1. BaPdIn (Pbcm, #57): DFT (r2SCAN) N_5d(E_F) of Ba in states/(eV·Ba atom) 0.57, N_4d(E_F) of Pd in states/(eV·Pd atom) 0.15, N_5s(E_F) of In in states/(eV·In atom) 0.055, N_5p(E_F) of In in states/(eV·In atom) 0.61
2. K3BiO4 (P-1, #2): DFT (r2SCAN) electron occupation of the 2p subshell per oxygen atom 5.1, occupied O 2p band center relative to the valence band maximum -1.17 eV